Computed values

Crystal & Symmetry & Case & Method & Energy per atom referenced to the R-3m-ordered phase with 40% unlike pairs [meV per atom] \\
\hline
AlInSc$_2$N$_4$ & R3m, no. 160 & R3m ordering, 20% unlike pairs & PBEsol & -14.15 \\